First-principles data

Q: What does WC give for AgMnS$_2$ [P6$_3$/mmc]?
A: The total magnetic moment per atom is 0.5 Bohr magnetons per atom.

Task: estimate the PET-OMat-S (machine-learned potential) result for AsMnSr [P4/nmm] (at 4.5 GPa).
Answer: C$_{44}$ 41.79 GPa, Poisson's ratio (Voigt–Reuss–Hill average) 0.250, polycrystalline longitudinal elastic wave velocity v$_l$ 4.372 km/s, S-wave velocity of the polycrystalline material 2.522 km/s and Debye characteristic temperature from elastic data 303.1 K

Task: estimate the r2SCAN+D3(BJ)-ATM result for O$_6$ScY$_3$ [R3] (-1.6% uniaxial strain along [0001]).
Answer: cell volume per atom 14 A^3/atom

Task: estimate the r2SCAN+SOC result for Pd4Zn3Al [I4/mmm].
Answer: E$_f$ -0.7 eV/atom